DFT results

Crystal  Symmetry  Case  Theory  Remark  Isotropic ¹³C hyperfine coupling a [MHz]  Axial ¹³C hyperfine coupling b (A∥ = a + 2b) [MHz]
4H-SiC  P63mc  F on C's site next to a vacancy of Si, 4H polytype, charge 0, spin 1/2, on the hexagonal site of C and the quasi-cubic site of Si, about C1 symmetry, nucleus: C with 4 Si at 1.87 to 1.90 Å, 2.93 Å from the atom with the most spin  r2SCAN on HSE06 geometries  in a test radical the isotropic part was over 25% off the all-electron value  16.4  3.19